Zr3TiAs4 (space group P3m1, #156)
functional: SevenNet-l3i5 (machine-learned potential)
mean atomic volume: 20.0 Å3/atom

LaHfPO6 (space group P312), on the lattice of LaHfSbO6
functional: PBEsol
hole conductivity effective mass (directional harmonic mean): 3.703 m_e
G_H: 42.17 GPa
VRH-averaged elastic modulus E: 108.3 GPa
elastic stiffness coefficient c11: 192.6 GPa
elastic stiffness coefficient c12: 88.47 GPa

BaIrSn (space group P4/nmm)
functional: SCAN
density of states N(E) averaged over approximately E_F ± 0.2 eV: 0.590 states/eV per atom

C16H48Ge4In2P2 (space group P-1)
functional: HSE06+D3
calculated energy gap: 4.81 eV